[PBE0@PBE] α-beryllium chloride [Ibam, No. 72], +4.5% uniaxial strain along [001]: calculated Eg^dir = 8.706 eV
[rev-vdW-DF2] hexagonal PbSe (lead selenide) [P63/mmc, No. 194]: mass per unit volume = 7.997 g/cm3, mean NN distance = 3.103 Å, a-axis lattice constant = 4.254 Å, lattice parameter c = 7.582 Å, min. NN distance for Pb = 3.103 Å; vs lab value: PbSe (clausthalite, Fm-3m): density = 8.1 g/cm³ (288 K)
[MACE-MPA-0 (machine-learned potential)] tetragonal La2LuAlO6 [P4/mmm, No. 123]: average volume per atom = 13 Å³ per atom
[PET-OMat-S (machine-learned potential)] hexagonal Ta2Nb2ZrWN6 [P-6, No. 174]: heat of formation = -1.1 eV/atom
[BLYP] Cd2SeTe [R-3m]: heat of formation = -0.4 eV/atom
[MACE-MPA-0 (machine-learned potential)] rhombohedral LaYAl2O6 [R32, No. 155], -3% uniaxial strain along [0001]: strain energy Es = 10.78 meV per atom, axial stress under uniaxial loading (tensile positive) = -10.85 GPa
[GGA-PBE] cubic CdZnIn4O8 [F-43m, No. 216], -0.75% uniaxial strain along [001]: strain energy Es = 0.276 meV per atom, axial stress under uniaxial loading (tensile positive) = -0.725 GPa
[r²SCAN] monoclinic Cd8Se3Te5 [Pm, No. 6], -3.6% uniaxial strain along [010]: strain energy Es = 6.050 meV per atom, axial stress under uniaxial loading (tensile positive) = -1.574 GPa
[GGA-PBEsol] orthorhombic SiO2 (silica) [Fddd, No. 70]: minimum optical phonon frequency ω_min at the Γ point (imaginary modes negative) = -31.13 1/cm, ε∞ (isotropic average) = 2.371, n∞ (orientational average) = 1.540; vs lab value: SiO2 (amorphous): refractive index = 1.46 (glass); SiO2 (α-quartz, P3121): electronic permittivity = 2.4
[SevenNet-l3i5 (machine-learned potential)] rhombohedral Bi2RuFeO6 [R3, No. 146], -3% uniaxial strain along [0001]: strain energy Es = 2.314 meV per atom, axial stress under uniaxial loading (tensile positive) = -1.931 GPa
[GGA-PBEsol] orthorhombic Zr2CoNiIn [Cmmm, No. 65]: first-shell Zr bond distance (max.) = 2.701 Å
[PBE+D3(BJ)] laitakarite (Bi4Se3), +1% biaxial strain in the (11-20) plane: strain energy Es = 1.159 meV per atom, mean biaxial stress (tension positive) = 0.669 GPa
[r²SCAN] cubic Cu2AgAl [Fm-3m, No. 225]: average volume per atom = 14 Å³ per atom
[GGA-PBE] NbMoWTiO8 [Pm]: electronic density of states near the Fermi level (within about 0.4 eV) = 0.497 states/eV per atom
[SevenNet-l3i5 (machine-learned potential)] trigonal RuCoNiSi6 [P3m1, No. 156] (remark: without LO-TO splitting): highest phonon wavenumber at q = 0 (without LO–TO splitting) = 406 1/cm
[SevenNet-l3i5 (machine-learned potential)] monoclinic Li4YSbO6 [C2, No. 5] (remark: without LO-TO splitting): highest phonon wavenumber at q = 0 (without LO–TO splitting) = 671 1/cm
[GGA-PBE] Li2IrWO6 [R-3]: electronic density of states near the Fermi level (within about 0.2 eV) = 0.469 states/eV per atom, spin polarization near the Fermi level = -68.88 %, maximum local spin moment = 0.575 μB
[r²SCAN] trigonal ZrWMo4N6 [P3m1, No. 156]: average volume per atom = 10 Å³ per atom
[PBE+D3(BJ)] rhombohedral Zn2AsI [R3m, No. 160]: calculated band gap = 0.4 eV
[rev-vdW-DF2] monoclinic InGe2TaTe8 [Cm, No. 8], -0.75% uniaxial strain along [010]: electronic density of states near the Fermi level (within about 0.4 eV) = 0.371 states/eV per atom, strain energy Es = 0.484 meV per atom, axial stress under uniaxial loading (tensile positive) = -0.401 GPa
[r²SCAN] ZrSnSe4, sheet, -1.5% biaxial strain in its plane: strain energy Es = 5.012 meV per atom, average in-plane stress σ2D (+ tensile, − compressive) = -1.214 N/m
[GGA-PBE] ZrZn3 [Fm-3m]: electronic density of states near the Fermi level (within about 0.2 eV) = 0.332 states/eV per atom, mean Fermi speed = 5.161 10⁵ m/s, polycrystalline shear modulus in the Voigt-Reuss-Hill approximation = 28.99 GPa, E_Hill = 79.12 GPa, VRH Poisson's ratio = 0.364, aggregate compressional wave velocity VP = 4.331 km/s
[LDA] tetragonal PbSnSeTe [P4/mmm, No. 123], at 2 GPa: average volume per atom = 28 Å³ per atom
[r2SCAN+D3(BJ)] orthorhombic HfVTi2O8 [Pmm2, No. 25]: maximum local spin moment = 0.856 μB